Calculated properties

[r2SCAN+rVV10] trigonal TaNbW2Se8 (P3m1), neutral vacant selenium site (site 1 of 8), 36-atom host supercell: mean outward NN displacement Δr around the defect = 0.468 angstrom, greatest distance moved by any host atom = 1.653 angstrom
[r2SCAN meta-GGA] Y2RhPt5 (Pbam), neutral Pt vacancy (site 1 of 3), 32-atom cell: mean outward NN displacement Δr around the defect = -0.022 angstrom, greatest distance moved by any host atom = 0.164 angstrom